Calculated properties

At the r2SCAN+U+rVV10 level, monoclinic MgCrO₃ (Pc) shows a ΔHf of -2.41 eV/atom.
At the r²SCAN level, Y4Mg2Se3S5 (R3m) shows a ΔHf of -2.11 eV/atom.
According to r2SCAN+U, CaMn3O6 (C2/c) has a ΔHf of -2.23 eV/atom.
At the r²SCAN level, tetragonal TcCl₂F₂ (P4̄2₁m) shows a ΔHf of -1.66 eV/atom.
According to r²SCAN, cubic ThMgAg₂ (Fm3̄m) has a ΔHf of -0.15 eV/atom.
According to r2SCAN+rVV10, monoclinic KC₄Bi₂ (P2₁/m) has a ΔHf of -0.07 eV/atom.
According to HSE06, hexagonal lithium potassium sulfate has a ΔHf of -1.98 eV/atom.
According to r²SCAN, InRhO2(OH)2 (R3m) has a ΔHf of -1.24 eV/atom.